First-principles data

Compound	Space group	Case	Theory	Remark	Result
Sr₃Ta₂HfO₉	P-3m1	-	DFT-r2SCAN	-	elastic stiffness coefficient c33 274.3 GPa; elastic stiffness coefficient c44 120.1 GPa; Poisson's ratio from the Hill-averaged bulk and shear moduli 0.300; longitudinal wave velocity of the polycrystalline aggregate 6.269 km/s; polycrystalline transverse sound velocity 3.349 km/s; Debye characteristic temperature from elastic data 469.2 K
W₃Ag₂Ni	P4/mmm	cell parameters taken from W₃Ir₂Ni	HSE03	-	elastic stiffness coefficient c33 397.7 GPa; elastic stiffness coefficient c44 170.6 GPa; Poisson's ratio from the Hill-averaged bulk and shear moduli 0.371; longitudinal wave velocity of the polycrystalline aggregate 5.069 km/s; polycrystalline transverse sound velocity 2.293 km/s; Debye characteristic temperature from elastic data 317.7 K
Hf₂Cu₂GeSiSb₂	P-4m2	-	DFT-PBEsol	-	elastic stiffness coefficient c33 127.9 GPa; elastic stiffness coefficient c44 53.83 GPa; Poisson's ratio from the Hill-averaged bulk and shear moduli 0.306; longitudinal wave velocity of the polycrystalline aggregate 4.360 km/s; polycrystalline transverse sound velocity 2.303 km/s; Debye characteristic temperature from elastic data 293.9 K
Pd5Au	P4/mmm	-	DFT-r2SCAN	-	elastic stiffness coefficient c33 202.5 GPa; elastic stiffness coefficient c44 67.49 GPa; Poisson's ratio from the Hill-averaged bulk and shear moduli 0.397; longitudinal wave velocity of the polycrystalline aggregate 4.210 km/s; polycrystalline transverse sound velocity 1.740 km/s; Debye characteristic temperature from elastic data 235.9 K
YCuSi	P6₃/mmc	-	DFT-HSE06	-	elastic stiffness coefficient c33 125.4 GPa; elastic stiffness coefficient c44 69.26 GPa; Poisson's ratio from the Hill-averaged bulk and shear moduli 0.216; longitudinal wave velocity of the polycrystalline aggregate 5.923 km/s; polycrystalline transverse sound velocity 3.565 km/s; Debye characteristic temperature from elastic data 442.6 K
Sr₃Lu₂O₅Te	P4/mmm	-	DFT-HSE06	-	elastic stiffness coefficient c33 105.9 GPa; elastic stiffness coefficient c44 27.54 GPa; Poisson's ratio from the Hill-averaged bulk and shear moduli 0.331; longitudinal wave velocity of the polycrystalline aggregate 4.745 km/s; polycrystalline transverse sound velocity 2.384 km/s; Debye characteristic temperature from elastic data 298.1 K
NiRu₆Al	P4/mmm	-	DFT-PBEsol	-	elastic stiffness coefficient c33 407.7 GPa; elastic stiffness coefficient c44 157.9 GPa; Poisson's ratio from the Hill-averaged bulk and shear moduli 0.311; longitudinal wave velocity of the polycrystalline aggregate 6.447 km/s; polycrystalline transverse sound velocity 3.379 km/s; Debye characteristic temperature from elastic data 477.4 K
SiP₂O₇	P6₃/m	-	DFT-PBEsol	-	elastic stiffness coefficient c33 342.1 GPa; elastic stiffness coefficient c44 45.03 GPa; Poisson's ratio from the Hill-averaged bulk and shear moduli 0.182; longitudinal wave velocity of the polycrystalline aggregate 7.862 km/s; polycrystalline transverse sound velocity 4.902 km/s; Debye characteristic temperature from elastic data 708.0 K
Ga₂BP₂As	I-4m2	-	DFT-PBEsol	-	elastic stiffness coefficient c33 176.2 GPa; elastic stiffness coefficient c44 70.66 GPa; Poisson's ratio from the Hill-averaged bulk and shear moduli 0.242; estimated Vickers hardness (empirical correlation) 9.192 GPa; longitudinal wave velocity of the polycrystalline aggregate 6.315 km/s; polycrystalline transverse sound velocity 3.683 km/s
HfCoSi	R-3m	cell parameters taken from VCoSi	DFT-r2SCAN	-	elastic stiffness coefficient c33 360.5 GPa; elastic stiffness coefficient c44 140.5 GPa; Poisson's ratio from the Hill-averaged bulk and shear moduli 0.363; longitudinal wave velocity of the polycrystalline aggregate 6.267 km/s; polycrystalline transverse sound velocity 2.903 km/s; Debye characteristic temperature from elastic data 410.9 K
Ba₅Ga₆	P-6m2	cell parameters taken from Ba₅Al₆	DFT-r2SCAN	-	elastic stiffness coefficient c33 40.40 GPa; elastic stiffness coefficient c44 16.22 GPa; Poisson's ratio from the Hill-averaged bulk and shear moduli 0.212; longitudinal wave velocity of the polycrystalline aggregate 2.972 km/s; polycrystalline transverse sound velocity 1.797 km/s; Debye characteristic temperature from elastic data 185.1 K
Mg₂AuAlTe₄	I-42m	cell parameters taken from Mg₂AgAlTe₄	DFT-r2SCAN	-	elastic stiffness coefficient c33 55.20 GPa; elastic stiffness coefficient c44 21.44 GPa; Poisson's ratio from the Hill-averaged bulk and shear moduli 0.330; longitudinal wave velocity of the polycrystalline aggregate 3.572 km/s; polycrystalline transverse sound velocity 1.800 km/s; Debye characteristic temperature from elastic data 188.9 K
Fe₂Al₂Si	P-3m1	-	DFT-r2SCAN	-	elastic stiffness coefficient c33 327.7 GPa; elastic stiffness coefficient c44 89.91 GPa; Poisson's ratio from the Hill-averaged bulk and shear moduli 0.297; longitudinal wave velocity of the polycrystalline aggregate 7.517 km/s; polycrystalline transverse sound velocity 4.040 km/s; Debye characteristic temperature from elastic data 572.3 K
Sr₄CaCd	P4/mmm	-	DFT-HSE06	-	elastic stiffness coefficient c33 17.03 GPa; elastic stiffness coefficient c44 11.99 GPa; Poisson's ratio from the Hill-averaged bulk and shear moduli 0.274; longitudinal wave velocity of the polycrystalline aggregate 2.929 km/s; polycrystalline transverse sound velocity 1.635 km/s; Debye characteristic temperature from elastic data 150.3 K
KAgC₂	P4₂/mmc	-	DFT-r2SCAN	-	elastic stiffness coefficient c33 14.59 GPa; elastic stiffness coefficient c44 1.93 GPa; Poisson's ratio from the Hill-averaged bulk and shear moduli 0.306
RbSrSb	P6₃/mmc	cell parameters taken from KSrSb	DFT (LDA)	-	elastic stiffness coefficient c33 57.21 GPa; elastic stiffness coefficient c44 25.92 GPa; Poisson's ratio from the Hill-averaged bulk and shear moduli 0.228; longitudinal wave velocity of the polycrystalline aggregate 3.700 km/s; polycrystalline transverse sound velocity 2.195 km/s; Debye characteristic temperature from elastic data 226.7 K
NaMgScI₆	P312	-	DFT-PBEsol	-	elastic stiffness coefficient c33 19.88 GPa; elastic stiffness coefficient c44 6.16 GPa; Poisson's ratio from the Hill-averaged bulk and shear moduli 0.297; longitudinal wave velocity of the polycrystalline aggregate 2.447 km/s; polycrystalline transverse sound velocity 1.315 km/s; Debye characteristic temperature from elastic data 132.3 K
MgTe	I4/m	-	DFT-PBEsol	-	elastic stiffness coefficient c33 88.35 GPa; elastic stiffness coefficient c44 6.52 GPa; Poisson's ratio from the Hill-averaged bulk and shear moduli 0.379; longitudinal wave velocity of the polycrystalline aggregate 3.273 km/s; polycrystalline transverse sound velocity 1.443 km/s; Debye characteristic temperature from elastic data 154.5 K
Ni4CoAl5	P4/mmm	-	DFT-PBEsol	-	elastic stiffness coefficient c33 216.6 GPa; elastic stiffness coefficient c44 129.6 GPa; Poisson's ratio from the Hill-averaged bulk and shear moduli 0.313; longitudinal wave velocity of the polycrystalline aggregate 6.745 km/s; polycrystalline transverse sound velocity 3.520 km/s; Debye characteristic temperature from elastic data 517.5 K
Ni₆CuAgIn₄	I4/mmm	cell parameters taken from Ni₆CuAgAl₄	DFT-PBEsol	-	elastic stiffness coefficient c33 330.0 GPa; elastic stiffness coefficient c44 159.1 GPa; Poisson's ratio from the Hill-averaged bulk and shear moduli 0.389; longitudinal wave velocity of the polycrystalline aggregate 6.011 km/s; polycrystalline transverse sound velocity 2.561 km/s; Debye characteristic temperature from elastic data 377.9 K
Al₄CN₂S	I-42m	-	DFT-HSE06	-	elastic stiffness coefficient c33 225.4 GPa; elastic stiffness coefficient c44 136.4 GPa; Poisson's ratio from the Hill-averaged bulk and shear moduli 0.246; longitudinal wave velocity of the polycrystalline aggregate 9.903 km/s; polycrystalline transverse sound velocity 5.746 km/s; Debye characteristic temperature from elastic data 816.8 K
LiSc₄Co₂	R-3m	-	DFT-HSE06	doubtful: it relaxed to a cell whose proportions differ from the given one's by over 8%	elastic stiffness coefficient c33 136.2 GPa; elastic stiffness coefficient c44 33.12 GPa; Poisson's ratio from the Hill-averaged bulk and shear moduli 0.361; longitudinal wave velocity of the polycrystalline aggregate 5.317 km/s; polycrystalline transverse sound velocity 2.476 km/s; Debye characteristic temperature from elastic data 318.2 K
GaB2NSb2	P3m1	-	DFT-HSE06	-	elastic stiffness coefficient c33 270.0 GPa; elastic stiffness coefficient c44 64.46 GPa; Poisson's ratio from the Hill-averaged bulk and shear moduli 0.211; longitudinal wave velocity of the polycrystalline aggregate 5.983 km/s; polycrystalline transverse sound velocity 3.621 km/s; Debye characteristic temperature from elastic data 472.5 K
TiMoP₂	P6₃/mmc	-	DFT-r2SCAN	-	elastic stiffness coefficient c33 374.4 GPa; elastic stiffness coefficient c44 180.0 GPa; Poisson's ratio from the Hill-averaged bulk and shear moduli 0.241; longitudinal wave velocity of the polycrystalline aggregate 7.561 km/s; polycrystalline transverse sound velocity 4.418 km/s; Debye characteristic temperature from elastic data 594.5 K